Q: What does DFT (PBEsol) give for YScSe2 in R3m, No. 160?
A: The computed band gap is 0.0 eV.

Task: estimate the vdW-DF2 result for FrScSe2 in P63/mmc, No. 194.
Answer: computed smallest direct gap 1.622 eV

Task: estimate the DFT (PBEsol) result for the (110) surface plane of Zr4NbZn5 in P4/mmm, No. 123 (9.5 Å thick layer).
Answer: work function 4.4 eV

Q: What does DFT (LDA) give for Cs2InCrI3Cl3 in Fmm2?
A: The net moment is 0.3 μB per atom.

Task: estimate the hybrid DFT (HSE06) result for Ge substituting for C in MgLa2MnC in P4/mmm (1 in 6).
Answer: density of states within about 0.4 eV of the Fermi level 0.566 states/eV per atom, spin polarisation near the Fermi level 9.28 %, net spin moment of the cell 15.52 μB and largest spin moment on one atom 3.563 μB

Q: What does TM give for the (0001) surface of RhZn2Ga in P63/mmc (11.9 Å film)?
A: The work function is 4.3 eV.

Task: estimate the PET-OMAD-S+D3(BJ) (machine-learned potential) result for a sheet of Sb2STe2 in P2/m, No. 10 (2 monolayers).
Answer: cleavage energy 0.7 J/m²

Task: estimate the DFT (PBEsol) result for Re_Nb in fergusonite LaNbO4 in C2/c, No. 15 (1/4 substitution) (remark: doubtful: the result may have an error that comes from the set-up or the analysis).
Answer: largest spin moment on one atom 0.894 μB

Task: estimate the MS-PBEl result for the (10-10) surface plane of Ca3PdGa3Ge2 in P-62m, No. 189 (17.9 Å thick layer).
Answer: density of states within about 0.2 eV of the Fermi level 0.451 states/eV per atom

Task: estimate the r2SCAN+rVV10 result for NaNCO in R3m.
Answer: computed widest gap near the Fermi level 4.845 eV and computed gap between filled and empty levels 4.845 eV

Task: estimate the DFT (r2SCAN) result for the (101) surface of Zr2Sn in I4/mcm (6.6 Å film).
Answer: work function 3.5 eV

Task: estimate the hybrid DFT (HSE06) result for the (010) surface plane of Sr2MgPt2Sn3 in Cm, No. 8 (8.8 Å thick layer) (remark: doubtful: it includes the strain energy of another functional's geometry).
Answer: surface energy 0.9 J/m²

Q: What does HISS give for the (100) surface of SmSF in P4/nmm (3.9 Å film)?
A: The largest spin moment on one atom is 4.935 μB.

Q: What does DFT (PBEsol) give for a neutral Se-on-Te antisite (next to 2 Mg and 2 Zn) in MgZn3SeTe3 in Cm (32-atom cell, from the pure elements)?
A: The defect formation energy is -0.7 eV.

Task: estimate the DFT (r2SCAN) result for the (100) surface plane of Si2C in I-4m2, No. 119 (4.9 Å thick layer).
Answer: mean distance to the nearest neighbour 1.937 Å, distance between the film's outermost nuclei 4.497 Å and shortest distance between two atoms 1.831 Å

Task: estimate the DFT (PBEsol) result for Y2VO5 in C2/c.
Answer: largest spin moment on one atom 0.695 μB

Q: What does r2SCAN+D3(BJ) give for MoVSe4 in P-6m2?
A: The density of states within about 0.4 eV of the Fermi level is 0.177 states/eV per atom, the spin polarisation near the Fermi level is 8.13 % and the largest spin moment on one atom is 1.110 μB.

Task: estimate the DFT (r2SCAN) result for Si_Bi (q = 0) in a sheet of SiBiTe3 (supercell size: 30 atoms).
Answer: work function 5.0 eV

Task: estimate the hybrid DFT (HSE06) result for the (11-20) surface of Sc4HfAl2 in R-3m (9.6 Å film) (remark: doubtful: it includes the strain energy of another functional's geometry).
Answer: surface energy 1.3 J/m²

Q: What does DFT (PBEsol) give for the (100) surface of CdSn4Te5 in I4 (9.8 Å film)?
A: The mean distance to the nearest neighbour is 2.956 Å, the distance between the film's outermost nuclei is 8.871 Å and the shortest distance between two atoms is 2.901 Å.

Task: estimate the SG4 result for N_i (q = 0) in TaW in P-1, No. 2 (W-rich case, periodic cell with 32 atoms) (remark: doubtful: it includes the strain energy of another functional's geometry).
Answer: defect formation energy -2.0 eV

Q: What does rVV10+SOC give for a sheet of PuBr3 in Cmcm (2 layers) (remark: doubtful)?
A: The work function is 5.6 eV.

Q: What does HISS give for BaCu2SnSe4 in Ama2, No. 40?
A: The computed widest gap near the Fermi level is 1.976 eV and the computed gap between filled and empty levels is 1.976 eV.
Experiment gives it a band gap of 1.8 eV.

Task: estimate the hybrid DFT (HSE06) result for V_O (q = 0) (next to 2 Cd and 2 Zn) in ordered Cd0.5Zn0.5O in Cmmm, No. 65 (32-atom supercell, elemental reference states) (remark: doubtful: it includes the strain energy of another functional's geometry).
Answer: defect formation energy 2.7 eV